AcAt3 in P63/m was studied in sX-LDA, where its calculated E_gap equals 3.12 eV. Mg4IrPtAl2 in P-6m2, no. 187 was studied in PET-OMat-S (machine-learned potential), where its bulk modulus B0 equals 91 GPa.